Simulation summary

According to r2SCAN meta-GGA, Ca5In2 (space group #72) has an elastic constant (C44) of 23.5 GPa, an elastic constant (C55) of 21.1 GPa and an elastic constant (C66) of 24.4 GPa.

According to r2SCAN meta-GGA, strontium magnesium fluoride (space group #36) has an elastic constant (C11) of 177 GPa, an elastic constant (C12) of 40.4 GPa, an elastic constant (C13) of 70.1 GPa, an elastic constant (C22) of 95.1 GPa, an elastic constant (C23) of 44.1 GPa and an elastic constant (C33) of 113 GPa.

At the r2SCAN+rVV10 level, Sr4SbI5 (space group #12) shows an elastic constant (C11) of 46.3 GPa, an elastic constant (C12) of 6.4 GPa, an elastic constant (C13) of 6.4 GPa, an elastic constant (C22) of 37.3 GPa, an elastic constant (C23) of 13.9 GPa and an elastic constant (C33) of 26.3 GPa.

At the r2SCAN+rVV10 level, C16H17N (space group #4) shows an elastic constant (C46) of 2.4 GPa.

According to r2SCAN+U, Na2MnCl4 (space group #55) has an elastic constant (C44) of 17.4 GPa, an elastic constant (C55) of 10.8 GPa and an elastic constant (C66) of 14.2 GPa.

At the r2SCAN+rVV10 level, BaLaAuTeS2 (space group #63) (remark: elastically unstable) shows an elastic constant (C44) of -18.6 GPa, an elastic constant (C55) of 21.9 GPa and an elastic constant (C66) of 31.4 GPa.

At the r2SCAN meta-GGA level, Pd5CuAg4 (space group #123) shows an elastic constant (C11) of 210 GPa, an elastic constant (C12) of 90.9 GPa, an elastic constant (C13) of 133 GPa, an elastic constant (C33) of 173 GPa, an elastic constant (C44) of 70.0 GPa and an elastic constant (C66) of 30.6 GPa.

According to r2SCAN meta-GGA, CaLa2Au8 (space group #12) has an elastic constant (C11) of 104 GPa, an elastic constant (C12) of 64.9 GPa, an elastic constant (C13) of 96.5 GPa, an elastic constant (C22) of 131 GPa, an elastic constant (C23) of 65.7 GPa and an elastic constant (C33) of 102 GPa.

At the r2SCAN+U level, MgV2O2(BO3) (space group Pbam) shows an elastic constant (C44) of 50.9 GPa, an elastic constant (C55) of 76.0 GPa and an elastic constant (C66) of 133 GPa.

At the r2SCAN+rVV10 level, CuSe6F2 (space group #2) shows an elastic constant (C44) of 16.5 GPa, an elastic constant (C55) of 9.5 GPa, an elastic constant (C66) of 7.7 GPa, an elastic constant (C14) of -1.0 GPa, an elastic constant (C15) of 2.5 GPa and an elastic constant (C16) of -1.0 GPa.

According to r2SCAN+rVV10, C2H16N4O18P2U2 (space group #2) has an elastic constant (C44) of 11.0 GPa, an elastic constant (C55) of 10.4 GPa, an elastic constant (C66) of 8.1 GPa, an elastic constant (C14) of 3.3 GPa, an elastic constant (C15) of -5.8 GPa and an elastic constant (C16) of 1.3 GPa.

According to r2SCAN meta-GGA, Ti4Ni3Ga (space group #166) has an elastic constant (C11) of 216 GPa, an elastic constant (C12) of 143 GPa, an elastic constant (C13) of 108 GPa, an elastic constant (C33) of 236 GPa, an elastic constant (C44) of 24.8 GPa and an elastic constant (C14) of 0.5 GPa.

According to r2SCAN meta-GGA, Y6PdAs2Se3 (space group #12) has an elastic constant (C11) of 151 GPa, an elastic constant (C12) of 33.8 GPa, an elastic constant (C13) of 35.6 GPa, an elastic constant (C22) of 138 GPa, an elastic constant (C23) of 67.6 GPa and an elastic constant (C33) of 131 GPa.

According to r2SCAN meta-GGA, Zr3GaC (space group #63) has an elastic constant (C44) of 95.3 GPa, an elastic constant (C55) of 101 GPa and an elastic constant (C66) of 115 GPa.

According to r2SCAN+rVV10, C6H8AuCl5N4 (space group #15) has an elastic constant (C11) of 18.5 GPa, an elastic constant (C12) of 11.9 GPa, an elastic constant (C13) of 13.5 GPa, an elastic constant (C22) of 47.5 GPa, an elastic constant (C23) of 27.5 GPa and an elastic constant (C33) of 49.2 GPa.

According to r2SCAN+U, SrFeTi(PO4)3 (space group #161) has an elastic constant (C11) of 180 GPa, an elastic constant (C12) of 78.2 GPa, an elastic constant (C13) of 95.7 GPa, an elastic constant (C33) of 220 GPa, an elastic constant (C44) of 53.2 GPa and an elastic constant (C14) of -13.8 GPa.

At the r2SCAN+rVV10 level, Ba2SrCaS4 (space group #10) shows an elastic constant (C11) of 88.7 GPa, an elastic constant (C12) of 28.0 GPa, an elastic constant (C13) of 36.1 GPa, an elastic constant (C22) of 88.4 GPa, an elastic constant (C23) of 36.3 GPa and an elastic constant (C33) of 86.1 GPa.

According to r2SCAN meta-GGA, Y(SeO3)F (space group P-1) has an elastic constant (C11) of 145 GPa, an elastic constant (C12) of 7.7 GPa, an elastic constant (C13) of -7.1 GPa, an elastic constant (C22) of 129 GPa, an elastic constant (C23) of 19.0 GPa and an elastic constant (C33) of 141 GPa.

At the r2SCAN+U level, SrNiSi2O6 (space group #15) shows an elastic constant (C44) of 68.2 GPa, an elastic constant (C55) of 68.7 GPa, an elastic constant (C66) of 76.5 GPa, an elastic constant (C15) of 11.2 GPa, an elastic constant (C25) of -1.4 GPa and an elastic constant (C35) of 20.0 GPa.

At the r2SCAN meta-GGA level, Nb2Co3Ge (space group P63/mmc) shows an elastic constant (C11) of 348 GPa, an elastic constant (C12) of 129 GPa, an elastic constant (C13) of 128 GPa, an elastic constant (C33) of 312 GPa and an elastic constant (C44) of 81.8 GPa.

According to r2SCAN meta-GGA, La3Cu4As4O2 (space group #139) has an elastic constant (C11) of 170 GPa, an elastic constant (C12) of 45.1 GPa, an elastic constant (C13) of 66.9 GPa, an elastic constant (C33) of 108 GPa, an elastic constant (C44) of 41.5 GPa and an elastic constant (C66) of 46.2 GPa.

According to r2SCAN+U, CsTi3Si2O(PO4)6 (space group #15) has an elastic constant (C46) of -1.3 GPa.

At the r2SCAN meta-GGA level, Y2CoRuGa (space group #44) shows an elastic constant (C11) of 148 GPa, an elastic constant (C12) of 53.5 GPa, an elastic constant (C13) of 108 GPa, an elastic constant (C22) of 121 GPa, an elastic constant (C23) of 74.0 GPa and an elastic constant (C33) of 158 GPa.

According to r2SCAN+rVV10, K2SnS3 (space group P-1) has an elastic constant (C44) of 14.7 GPa, an elastic constant (C55) of 6.3 GPa, an elastic constant (C66) of 7.0 GPa, an elastic constant (C14) of 2.2 GPa, an elastic constant (C15) of -3.0 GPa and an elastic constant (C16) of -2.4 GPa.